DFT results

We ran DFT-r2SCAN on HgCs4TeF4 in P3m1, No. 156 and found that its net magnetization is 0.00 μB per atom.